beta-Bi2Ti4O11 was studied in HSE06, where its calculated E_g^dir equals 3.99 eV, its calculated electronic band gap E_g with SOC included equals 3.37 eV and its calculated lowest direct bandgap including spin-orbit interaction equals 3.96 eV. Experimentally, Bi2Ti4O11 (monoclinic, C2/c) has an optical gap of 3.24 eV (powder, UV-Vis diffuse reflectance).
Sc2RuPdGa4 (space group Amm2, no. 38) was studied in r2SCAN, where its ħω_p equals 3.93 eV, its √⟨v_F²⟩ equals 3.88 ×10⁵ m/s, its ρ_0λ product equals 13.4 ×10⁻¹⁶ Ω m², its minimum plasma energy ħω_p equals 3.20 eV, its max. plasma freq. equals 4.57 eV and its product of resistivity and electron mean free path along the most favourable axis equals 10.1 ×10⁻¹⁶ Ω m².
Within r2SCAN, K2BaTa2O7 (space group I4/mmm) is found to have an energy offset between the first and second valence bands of 0.00 eV.
Ti3RhAl2C (space group Fd-3m, no. 227) was studied in r2SCAN, where its electric field gradient V_zz at Al equals 0.37 ×10²¹ V/m², its asymmetry parameter η of the Al EFG tensor equals 0.00, its magnitude of e²qQ/h at the Al site equals 1.32 MHz, its highest nuclear quadrupole resonance frequency of aluminum equals 0.396 MHz, its electric field gradient V_zz at C equals -0.32 ×10²¹ V/m² and its asymmetry parameter η of the C EFG tensor equals 0.00.